{"compound": "SrV10O15", "space_group": "Cmce", "system": "+3% uniaxial strain along [010]", "method": "optB88-vdW", "max. atomic spin moment m_s [μB]": 1.396}
{"compound": "Cr2AgS4", "space_group": "Fd-3m", "system": "spins up-up-down-down", "method": "r2SCAN", "max. atomic spin moment m_s [μB]": 2.685, "magnetic energy difference ΔE vs. the FM-start calculation [meV per Cr atom]": 123.8}